Computed values

PBE+D3 run on (100)-oriented Ga2Al3P2As3 surface (No. 44), d_slab = 4.0 Å (remark: doubtful: it includes the strain energy of another functional's geometry) finished: E_surf = 0.8 J m⁻²
DFT (PBEsol) run on ScTlSe2 (R-3m), (11-20) surface, 5.8 Å film finished: E_surf = 0.7 J m⁻²
DFT (PBE) run on (100)-oriented HfNi2GaAs surface (No. 107), d_slab = 3.8 Å finished: E_surf = 1.3 J m⁻²
PET-OMat-S (machine-learned potential) run on SrBr2 (Pnma), (100) surface, 17.3 Å film finished: E_surf = 0.1 J m⁻²
MACE-MPA-0 (machine-learned potential) run on (010)-oriented m-ZrO2 surface, d_slab = 10.4 Å (remark: doubtful: the cell's symmetry or starting geometry may have kept it from a lower structure) finished: E_surf = 2.1 J m⁻² [expt.: ZrO2 (monoclinic, P21/c): mean surface energy 1.9 J/m² (surface enthalpy, derived from experimental data)]
DFT (PBEsol) run on (001)-oriented WMo2 surface (No. 69), d_slab = 13.3 Å finished: E_surf = 3.1 J m⁻²
SevenNet-0 (machine-learned potential) run on (11-20)-oriented YScAlN3 surface (No. 156), d_slab = 6.4 Å finished: E_surf = 1.5 J m⁻²
DFT (PBE) run on FeCoNi (P3m1), (11-20) surface, 8.0 Å film finished: E_surf = 2.1 J m⁻²
r2SCAN meta-GGA run on (11-20)-oriented hexagonal Ag2O surface (No. 164), d_slab = 6.2 Å finished: E_surf = 1.0 J m⁻²
DFT-LDA run on (001)-oriented C49-TiSi2 surface, d_slab = 8.9 Å (remark: doubtful: it includes the strain energy of another functional's geometry) finished: E_surf = 2.0 J m⁻²
DFT (PBE) run on HfPtSi (Pnma), (001) surface, 15.1 Å film finished: E_surf = 2.3 J m⁻²
DFT (PBE) run on (010)-oriented Ti2CN surface (No. 59), d_slab = 4.2 Å (remark: doubtful: it includes the strain energy of another functional's geometry) finished: E_surf = 1.5 J m⁻²
SevenNet-0 (machine-learned potential) run on (010)-oriented RhCoAs surface (No. 62), d_slab = 7.6 Å finished: E_surf = 1.5 J m⁻²
PET-MAD-S 1.6 (machine-learned potential) run on SrNi2Ge2 (I4/mmm), (100) surface, 8.4 Å film finished: E_surf = 1.1 J m⁻²
DFT (PBEsol) run on (110)-oriented HgMgS2 surface (No. 123), d_slab = 10.7 Å finished: E_surf = 0.3 J m⁻²
r2SCAN meta-GGA run on (11-20)-oriented TaWN2 surface (No. 156), d_slab = 7.6 Å (remark: doubtful: it includes the strain energy of another functional's geometry) finished: E_surf = 1.2 J m⁻²